First-principles data

Compound, Space group, Method, Mean Sc-site bond distance (CN = 3) [angstrom]
CuAgSc2S3Te, Cm, HSE06, 2.458